Computed values

diamond cubic silicon, (Va_Si + Zn_Si) complex, charge -2, spin 1, about C3v symmetry, nucleus: Si with 4 Si at 2.35 to 2.37 Å, 2.37 Å from the atom with the most spin, mean of 6 alike
functional: PBEsol on HSE06 geometries
remark: rough, as it's sensitive to the k-mesh; the isotropic part lacks core polarization
isotropic hyperfine interaction with the ²⁹Si nucleus: -4.74 MHz
anisotropic part b of the silicon-29 hyperfine interaction (where A∥ = a + 2b): -1.90 MHz

4H-SiC (space group P63mc), F on C's site next to N on C's site, 4H polytype, charge -1, spin 1/2, on the hexagonal site of C and the quasi-cubic site of C, about C1 symmetry, nucleus: Si with 3 C at 1.88 to 1.96 Å and 1 F at 2.01 Å, with the most spin
functional: DFT-HSE06
remark: the isotropic part lacks core polarization
isotropic hyperfine interaction with the ²⁹Si nucleus: -354 MHz
anisotropic part b of the silicon-29 hyperfine interaction (where A∥ = a + 2b): -28.7 MHz

beta-silicon nitride, (Va_N + P_Si) complex, charge -3, spin 1/2, on the N site with 3 Si at a mean 1.74 Å, about Cs symmetry, nucleus: Si with 4 N at 1.72 to 1.74 Å, 4.52 Å from the atom with the most spin, mean of 2 alike
functional: r²SCAN on HSE06 geometries
remark: its atoms moved far from the named sites; the isotropic part lacks core polarization
isotropic hyperfine interaction with the ²⁹Si nucleus: -17.4 MHz
anisotropic part b of the silicon-29 hyperfine interaction (where A∥ = a + 2b): -1.19 MHz

sinoite (disilicon dinitride oxide), point defect Va_N, charge -2, spin 1/2, about C1 symmetry, nucleus: Si with 1 O at 1.63 Å and 3 N at 1.72 to 1.74 Å, 5.13 Å from the atom with the most spin
functional: PBEsol on HSE06 geometries
remark: the isotropic part lacks core polarization
isotropic hyperfine interaction with the ²⁹Si nucleus: -49.3 MHz
anisotropic part b of the silicon-29 hyperfine interaction (where A∥ = a + 2b): -1.72 MHz

α-quartz SiO2 (space group P3221), interstitial O next to interstitial O, charge +1, spin 1/2, about C2 symmetry, nucleus: Si with 4 O at 1.59 to 1.64 Å, 2.83 Å from the atom with the most spin, mean of 2 alike
functional: DFT-HSE06
remark: the isotropic part lacks core polarization
isotropic hyperfine interaction with the ²⁹Si nucleus: -0.78 MHz
anisotropic part b of the silicon-29 hyperfine interaction (where A∥ = a + 2b): -0.60 MHz